First-principles data

r²SCAN gives intermetallic Hf₄Al₃ (space group P6/mmm, No. 191) a phonon-limited resistivity at room temperature along the most conductive direction (r2SCAN) of 12.88 micro-ohm cm, a ρ_max/ρ_min over crystal directions in r2SCAN of 2.41, a phonon contribution to the electrical resistivity at 77 K (Ziman formula) of 3.42 micro-ohm cm, a temperature coefficient of resistivity (TCR) due to electron-phonon scattering at room temperature, calculated with r2SCAN of 0.363 % per K, a Drude relaxation time at room temperature (r2SCAN) of 18.9 fs and a plasma energy ħω_p (r2SCAN) of 3.50 eV.
r²SCAN gives intermetallic PtAu₂ (space group I4/mmm, No. 139) an ω_log (r2SCAN) of 8.7 meV and a product λ⟨ω²⟩ of EPC constant and mean square phonon frequency of 22 meV².
HSE gives CsSbO₂ (space group C2/c, No. 15) a cell volume per atom of 24.8 Å3/atom.
r2SCAN+rVV10 gives lithium tin phosphide (LiSn₂P₂) (space group R-3m, No. 166) an E_form of -0.21 eV atom⁻¹.
r2SCAN+rVV10 gives indium zirconium bromide (In₂ZrBr₆) (space group Fm-3m, No. 225) a calculated Kane energy parameter of the lowest vertical band-to-band transition of 0.00 eV and a calculated offset of the absorption edge above Eg of 0.32 eV.
r2SCAN+U gives strontium nickel oxide (SrNiO₃) (space group P6₃mc, No. 186) a ρ of 5.39 g/cm^3 and a formation energy with respect to competing phases of 16 meV/atom.
a learned potential, Reuss's bound at 300 K, on a structure that the potential relaxed and DFT didn't predicts that rhodium iridium arsenide (RhIrAs) (space group F-43m, No. 216) has a bulk modulus in the Reuss approximation at room temperature computed with a machine-learned force field of 231.7 GPa.
r2SCAN+D4 gives Sb₂OSeS (space group C2/m, No. 12) a depth of the highest opposite-spin valence state below the valence band maximum of 0.00 eV.